DFT results

## tetragonal HfVPt6 (P4/mmm)
r2SCAN results
plasma frequency: 3.18 eV
rms Fermi velocity: 3.62 ×10⁵ m/s
resistivity times mean free path: 19.1 ×10⁻¹⁶ Ω m²
lowest plasma frequency: 3.11 eV
highest plasma frequency: 3.21 eV
resistivity times mean free path along best axis: 18.8 ×10⁻¹⁶ Ω m²

## BaRhSn2 (Cmcm)
r2SCAN results
plasma frequency: 3.96 eV
rms Fermi velocity: 6.14 ×10⁵ m/s
resistivity times mean free path: 20.1 ×10⁻¹⁶ Ω m²
lowest plasma frequency: 2.93 eV
highest plasma frequency: 4.68 eV
resistivity times mean free path along best axis: 14.7 ×10⁻¹⁶ Ω m²

## tetragonal SmNiSb2 (P4/nmm)
r2SCAN results
plasma frequency: 3.85 eV
rms Fermi velocity: 4.81 ×10⁵ m/s
resistivity times mean free path: 17.8 ×10⁻¹⁶ Ω m²
lowest plasma frequency: 2.34 eV
highest plasma frequency: 4.41 eV
resistivity times mean free path along best axis: 14.0 ×10⁻¹⁶ Ω m²

## rhombohedral SrPtGe2 (R-3m)
r2SCAN results
plasma frequency: 4.67 eV
rms Fermi velocity: 7.76 ×10⁵ m/s
resistivity times mean free path: 18.0 ×10⁻¹⁶ Ω m²
lowest plasma frequency: 3.50 eV
highest plasma frequency: 5.16 eV
resistivity times mean free path along best axis: 14.8 ×10⁻¹⁶ Ω m²

## rhombohedral Sc4MgRhIr2 (R-3m)
r2SCAN results
plasma frequency: 3.58 eV
rms Fermi velocity: 5.31 ×10⁵ m/s
resistivity times mean free path: 20.8 ×10⁻¹⁶ Ω m²
lowest plasma frequency: 3.30 eV
highest plasma frequency: 3.71 eV
resistivity times mean free path along best axis: 19.8 ×10⁻¹⁶ Ω m²

## tetragonal Ta2Ni9Ga (P4/mmm)
r2SCAN results
plasma frequency: 2.03 eV
rms Fermi velocity: 1.82 ×10⁵ m/s
resistivity times mean free path: 24.4 ×10⁻¹⁶ Ω m²
lowest plasma frequency: 1.36 eV
highest plasma frequency: 2.30 eV
resistivity times mean free path along best axis: 19.2 ×10⁻¹⁶ Ω m²

## rhombohedral Rb3BiU3Se8 (R-3m)
r2SCAN+rVV10 results
plasma frequency: 1.35 eV
rms Fermi velocity: 3.14 ×10⁵ m/s
resistivity times mean free path: 86.0 ×10⁻¹⁶ Ω m²
lowest plasma frequency: 0.04 eV
highest plasma frequency: 1.66 eV
resistivity times mean free path along best axis: 57.3 ×10⁻¹⁶ Ω m²

## InSb-IV (Cmcm)
r2SCAN+rVV10 results
plasma frequency: 6.04 eV
rms Fermi velocity: 11.0 ×10⁵ m/s
resistivity times mean free path: 15.7 ×10⁻¹⁶ Ω m²
lowest plasma frequency: 3.55 eV
highest plasma frequency: 7.24 eV
resistivity times mean free path along best axis: 10.8 ×10⁻¹⁶ Ω m²

## rhombohedral Ca3Ni7Zn2 (R-3m)
r2SCAN results
plasma frequency: 2.62 eV
rms Fermi velocity: 2.30 ×10⁵ m/s
resistivity times mean free path: 17.5 ×10⁻¹⁶ Ω m²
lowest plasma frequency: 2.39 eV
highest plasma frequency: 2.73 eV
resistivity times mean free path along best axis: 16.1 ×10⁻¹⁶ Ω m²

## monoclinic Hf2Ru3Ga2 (C2/m)
r2SCAN results
plasma frequency: 3.21 eV
rms Fermi velocity: 3.45 ×10⁵ m/s
resistivity times mean free path: 17.9 ×10⁻¹⁶ Ω m²
lowest plasma frequency: 2.93 eV
highest plasma frequency: 3.69 eV
resistivity times mean free path along best axis: 13.9 ×10⁻¹⁶ Ω m²

## orthorhombic TmCoSi (Pnma)
r2SCAN results
plasma frequency: 2.36 eV
rms Fermi velocity: 2.30 ×10⁵ m/s
resistivity times mean free path: 21.9 ×10⁻¹⁶ Ω m²
lowest plasma frequency: 1.73 eV
highest plasma frequency: 2.96 eV
resistivity times mean free path along best axis: 13.7 ×10⁻¹⁶ Ω m²

## cubic TaFeIrGa (F-43m)
r2SCAN results
plasma frequency: 3.00 eV
rms Fermi velocity: 4.15 ×10⁵ m/s
resistivity times mean free path: 23.5 ×10⁻¹⁶ Ω m²

## Pd7AuGe2 (I4/mmm)
r2SCAN results
plasma frequency: 4.91 eV
rms Fermi velocity: 6.48 ×10⁵ m/s
resistivity times mean free path: 14.3 ×10⁻¹⁶ Ω m²
lowest plasma frequency: 4.53 eV
highest plasma frequency: 5.10 eV
resistivity times mean free path along best axis: 13.9 ×10⁻¹⁶ Ω m²

## hexagonal Ta6NiAl2 (P-62m)
r2SCAN results
plasma frequency: 3.15 eV
rms Fermi velocity: 3.46 ×10⁵ m/s
resistivity times mean free path: 18.8 ×10⁻¹⁶ Ω m²
lowest plasma frequency: 1.55 eV
highest plasma frequency: 5.00 eV
resistivity times mean free path along best axis: 7.74 ×10⁻¹⁶ Ω m²

## orthorhombic ZrAgSn (Pnma)
r2SCAN results
plasma frequency: 2.76 eV
rms Fermi velocity: 3.97 ×10⁵ m/s
resistivity times mean free path: 27.8 ×10⁻¹⁶ Ω m²
lowest plasma frequency: 2.06 eV
highest plasma frequency: 3.75 eV
resistivity times mean free path along best axis: 15.8 ×10⁻¹⁶ Ω m²

## orthorhombic ScPdAg2 (Pmmn)
r2SCAN results
plasma frequency: 4.67 eV
rms Fermi velocity: 5.88 ×10⁵ m/s
resistivity times mean free path: 14.5 ×10⁻¹⁶ Ω m²
lowest plasma frequency: 3.90 eV
highest plasma frequency: 5.13 eV
resistivity times mean free path along best axis: 12.1 ×10⁻¹⁶ Ω m²

## Ca12Zn6Al (Im-3)
r2SCAN results
plasma frequency: 2.29 eV
rms Fermi velocity: 3.72 ×10⁵ m/s
resistivity times mean free path: 37.5 ×10⁻¹⁶ Ω m²

## monoclinic Mg2RhZn (Pm)
r2SCAN results
plasma frequency: 4.26 eV
rms Fermi velocity: 6.02 ×10⁵ m/s
resistivity times mean free path: 17.9 ×10⁻¹⁶ Ω m²
lowest plasma frequency: 3.25 eV
highest plasma frequency: 5.04 eV
resistivity times mean free path along best axis: 13.4 ×10⁻¹⁶ Ω m²

## Hf2NiPt5 (Pbam)
r2SCAN results
plasma frequency: 2.31 eV
rms Fermi velocity: 7.15 ×10⁵ m/s
resistivity times mean free path: 72.7 ×10⁻¹⁶ Ω m²
lowest plasma frequency: 2.27 eV
highest plasma frequency: 2.35 eV
resistivity times mean free path along best axis: 70.9 ×10⁻¹⁶ Ω m²

## Mg5NiPt6 (Immm)
r2SCAN results
plasma frequency: 3.63 eV
rms Fermi velocity: 4.80 ×10⁵ m/s
resistivity times mean free path: 20.2 ×10⁻¹⁶ Ω m²
lowest plasma frequency: 2.74 eV
highest plasma frequency: 4.30 eV
resistivity times mean free path along best axis: 16.0 ×10⁻¹⁶ Ω m²

## V6Cr5Mn (Immm)
r2SCAN results
plasma frequency: 5.61 eV
rms Fermi velocity: 4.29 ×10⁵ m/s
resistivity times mean free path: 7.39 ×10⁻¹⁶ Ω m²
lowest plasma frequency: 5.36 eV
highest plasma frequency: 5.96 eV
resistivity times mean free path along best axis: 6.50 ×10⁻¹⁶ Ω m²

## monoclinic La4CN (P2/m)
r2SCAN+rVV10 results
plasma frequency: 2.85 eV
rms Fermi velocity: 3.64 ×10⁵ m/s
resistivity times mean free path: 23.6 ×10⁻¹⁶ Ω m²
lowest plasma frequency: 2.40 eV
highest plasma frequency: 3.24 eV
resistivity times mean free path along best axis: 19.5 ×10⁻¹⁶ Ω m²

## orthorhombic ZrSb (Cmcm)
r2SCAN results
plasma frequency: 2.03 eV
rms Fermi velocity: 2.40 ×10⁵ m/s
resistivity times mean free path: 31.3 ×10⁻¹⁶ Ω m²
lowest plasma frequency: 1.90 eV
highest plasma frequency: 2.19 eV
resistivity times mean free path along best axis: 27.7 ×10⁻¹⁶ Ω m²

## cubic NbVCrMn (F-43m)
r2SCAN results
plasma frequency: 5.01 eV
rms Fermi velocity: 4.86 ×10⁵ m/s
resistivity times mean free path: 10.9 ×10⁻¹⁶ Ω m²
spin polarisation of current: -48 %